Simulation summary

dehydrated amorphous SiO<sub>2</sub> with strained, exposed Si sites and 1.4 free OH/nm², surface Si atom (bonded to 4 O, and to N of the adsorbate; 1.4 Å below the adsorbate-free surface's top heavy atom) beside intact adsorbed SiMe2(NMe2)2, at a coverage of 0.69/nm² by r2SCAN ΔSCF on r2SCAN+rVV10 geometries (remark: its lab check passed, but had no case like this; one small patch, and a learned potential made the glass; the surface is metastable, as it has a lower form) → core-level Si 2p3/2 binding energy (from the vacuum level of the adsorbate-free surface, calibrated to one measured line) 109.09 eV, core-level Si 2p3/2 binding-energy shift (relative to the substrate's own line) 0.28 eV, initial-state part of the Si 2p3/2 shift (relative to the substrate's own line) 0.73 eV, final-state (screening) part of the Si 2p3/2 shift (relative to the substrate's own line) -0.45 eV
clean NiSi(010) slab (Miller indices referred to the Pnma cell with b shortest), surface Si atom (bonded to Si and 3 Ni, and to 2 O of the adsorbate; 0.6 Å above the adsorbate-free surface's top heavy atom) beside reacted RuO4 (split into O3Ru (on Ni and Si) and O (on Si)), at a coverage of 0.89/nm² by r2SCAN ΔSCF on r2SCAN+rVV10 geometries (remark: its lab check passed, but had no case like this; the thin slab distorts; the surface is metastable, as it has a lower form; other products may be lower) → core-level Si 2p3/2 binding energy (from the Fermi level, calibrated to one measured line) 100.80 eV, core-level Si 2p3/2 binding-energy shift (relative to the substrate's own line) 1.23 eV, initial-state part of the Si 2p3/2 shift (relative to the substrate's own line) 0.77 eV, final-state (screening) part of the Si 2p3/2 shift (relative to the substrate's own line) 0.46 eV